DFT results

## otherwise H-covered Ge(001)-2×1, reaction B2H6(g) → BH3* + BH3(g) (dissociative adsorption; one BH3 stays on the Ga atom) at the two atoms of one dimer (bare Ge and bare Ga), 2.56 nm² cell
rev-vdW-DF2//r²SCAN+rVV10 results
remark: r2SCAN+rVV10 missed its lab check on barriers; the products lie above the transition state; the saddle covers only part of the step
ΔE‡ (from the adsorbed state): 0.50 eV
E_TS − E(separated reactants): 0.19 eV
maximum uphill energy along the full pathway through desorption, from any state to any later one: 1.04 eV

## Sn on Zn's site with added H near the interface of amorphous Al2O3 on ZnO(11-20), 2.3 Å into the ZnO from interface 1
HSE results
remark: one site in one model; not checked against measurements
binding energy E_b referenced to an isolated H atom, positive for a bound state, with the defect charge unchanged at +2: 1.28 eV
binding energy E_b referenced to an isolated H atom, positive for a bound state, with the defect charge unchanged at +1: 2.19 eV
binding energy relative to an isolated H atom (positive if bound) with the Fermi level at the valence band maximum of ZnO: 4.23 eV
E_b vs. free H atom (E_F = E_v + E_g/2 in ZnO, > 0 if bound): 2.97 eV
BE w.r.t. free H atom (positive = bound, E_F at ZnO CB edge): 2.09 eV